MgHg3ZnS5 [R3m] | HSE12s+SOC | calculated energy band gap: 1.16 eV